Computed values

| Compound | Space group | Functional | E_surf [J m⁻²] |
|---|---|---|---|
| Cu2 La1 Sb2 (1 1 1) | Cmcm | r²SCAN+rVV10 | 1.03 |